Formula	Symmetry	System	Functional	Atomic volume [Å3/atom]
Sr3Ag2Mg2P4	P-3m1	+2% biaxial strain in the (10-10) plane	HSE06	24.1
ClF2Rb	R-3m	-	r²SCAN+D4	25.5
ordered InP0.75Sb0.25	P-43m	-	PET-OMat-S+D3(BJ) (machine-learned potential)	27.8
Zr2Pt2PbSi	R3m	-	PBEsol	20.3
H6IrNaPb	F-43m	-	r2SCAN	11.4
TiNbGe4	F222	-	r²SCAN+SOC	16.0
Cs3RbAuBr3	Amm2	-	PBEsol	44.8
Cu4Pt	I4/m	-	PET-OMat-S (machine-learned potential)	12.7